Within r2SCAN+rVV10 on r2SCAN geometries, interstitial Zn in organosilicate glass (SiCOH) with a CH3/Si ratio of 2/3 (in charge state 0, mean value across supercells) (remark: not checked against measurements; the glass is a bond-switching model; a lower path may be missing) is found to have a barrier to migrate 10 Å from its lowest site of 1.04 eV.

Within r2SCAN+rVV10 on r2SCAN geometries, aluminum interstitial in amorphous MgSiO$_3$ (in charge state +3, mean value across supercells) (remark: not checked against measurements; a learned potential made the glass; a lower path may be missing) is found to have a barrier to migrate 10 Å from its lowest site of 4.03 eV.